DFT results

With HSE06 on r2SCAN geometries, we obtain for interstitial Al at the core of the pure-edge Lomer dislocation with Si core atoms in cubic CSi in F-43m (Burgers vector 1/2⟨110⟩, line along ⟨110⟩, glide plane (001), core structure: 5/7 ring, one defect per 12.3 Å of line) (remark: the same calculation in r2SCAN missed its lab check in Si; the crystal between the cell's cores is strongly sheared) a binding energy to the dislocation (positive = attractive) at a Fermi level 0.34 eV above the VBM of 3.08 eV and a binding energy to the dislocation (positive = attractive) at a Fermi level 2.18 eV above the VBM of 5.85 eV.